Simulation summary

| Compound | Space group | System | Functional | Result |
|---|---|---|---|---|
| AgZn2GaSe4 | Pm | Br_{Se} (next to 1 Ga and 3 Zn), 1/16 substitution | optB88-vdW | calculated E_gap (HOMO-LUMO) 0.000 eV |
| SrWF5 | C2/c | - | HSEsol | calculated E_gap (HOMO-LUMO) 0.000 eV |
| Ga7P2As5 | I-4m2 | V_{As}⁰ (site 2 of 3), simulation box of 28 atoms | r²SCAN+D3(BJ)-ATM | calculated E_gap (HOMO-LUMO) 0.000 eV |
| alpha-MgAgSb | - | Cd_{Ag} (9-fold site), 1/8 substitution | r²SCAN-L | calculated E_gap (HOMO-LUMO) 0.000 eV |
| BaOsCoO6 | P312 | - | PBEsol+U | calculated E_gap (HOMO-LUMO) 0.000 eV |
| Bi2Si3O9 | P63/m | Re substituting for Si, 1 in 6 | DD-RSH-CAM | calculated E_gap (HOMO-LUMO) 3.977 eV; total spin moment m_s of the cell 1 μB; largest on-site spin moment 0.521 μB |
| vysotskite (PdS) | P42/m | Sb_{Pd} (site 2 of 3), 6.25% Sb-doped | r²SCAN+SOC | calculated E_gap (HOMO-LUMO) 0.000 eV |
| InSb | P3m1 | Sc_{In}, 1/18 substitution | DFT-PBEsol | calculated E_gap (HOMO-LUMO) 0.000 eV |